DFT results

With DFT (r2SCAN), we obtain for Mg$_5$Zn$_6$ in Cmmm, #65 (remark: metallic, and in good metals electrons carry most of the heat) a bulk over shear modulus of 1.60, a longitudinal sound speed of 4.96 km/s, a transverse sound speed of 2.89 km/s, a mean sound speed of 3.21 km/s, a Debye temperature of 369 K and a minimum lattice thermal conductivity of 0.89 W/(m K).
Calculations on Na$_8$AmSi$_6$O$_{18}$ in R$\bar{3}$m, #166 with DFT (r2SCAN) yield an energy above hull of 14 meV/atom, a cohesive energy of 5.41 eV/atom, a density of 3.53 g/cm³ and a formation energy with spin-orbit coupling of -2.695 eV/atom.
With r²SCAN+rVV10, we obtain for La$_4$ScTe$_7$ in Cm, #8 a states at the Fermi level of 0.19 per eV per atom.
Calculations on Na4Fe3AlO8 in P1 with hybrid DFT (HSE06) yield a theoretical band gap of 4.73 eV.
Calculations on CaRhF$_5$ in C2/c, #15 with r²SCAN shifted to the HSE06 gap yield a refractive index at long wavelengths of 1.60, an electronic permittivity of 2.55, a refractive index at 589 nm of 1.63, a birefringence at long wavelengths of 0.079, a birefringence at 589 nm of 0.115 and a Abbe number of 26.
With r²SCAN+rVV10, we obtain for InPTe$_4$ in P$\bar{4}$2c, #112 a distance to the next valence band of 0.02 eV.
Calculations on Mn$_2$TiV$_3$(PO$_4$)$_6$ in P1, #1 with r²SCAN+U yield an energy above hull of 5 meV/atom and a density of 3.31 g/cm³.
With DFT (r2SCAN), we obtain for Cs$_2$PdF$_6$ in Fm$\bar{3}$m, #225 an electrons per atom (filled shells, Cs 5p) of 6.0, a band centre from the valence band top (filled shells, Cs 5p) of -4.86 eV, an electrons per atom (filled shells, Pd 4d) of 7.6, a band centre from the valence band top (filled shells, Pd 4d) of -3.16 eV, an electrons per atom (filled shells, F 2p) of 5.6 and a band centre from the valence band top (filled shells, F 2p) of -2.30 eV.
With DFT (r2SCAN), we obtain for K$_3$Cu$_3$Th$_2$S$_7$ in Cmcm, #63 a band centre from the valence band top (filled shells, Th 5f) of -1.99 eV, an electrons per atom (filled shells, S 3p) of 4.8 and a band centre from the valence band top (filled shells, S 3p) of -3.06 eV.
With r²SCAN+rVV10, we obtain for In$_3$SbTe$_2$ in P$\bar{3}$m1, #164 a states at Fermi level with spin-orbit coupling of 0.25 per eV per atom.
With DFT (r2SCAN), we obtain for BaZrNb2O8 in P-3m1 a quadrupole coupling size (Zr) of 30.7 MHz, a highest NQR line (Zr) of 9.22 MHz, a field gradient Vzz (Nb) of 3.96 ×10²¹ V/m², a field gradient's asymmetry (Nb) of 0.00, a quadrupole coupling size (Nb) of 30.7 MHz and a highest NQR line (Nb) of 5.11 MHz.
Calculations on LaPd$_3$Pt$_2$ in P6/mmm, #191 with DFT (r2SCAN) (remark: metallic, and in good metals electrons carry most of the heat) yield a bulk over shear modulus of 2.81, a longitudinal sound speed of 4.30 km/s, a transverse sound speed of 2.11 km/s, a mean sound speed of 2.37 km/s, a Debye temperature of 267 K and a minimum lattice thermal conductivity of 0.68 W/(m K).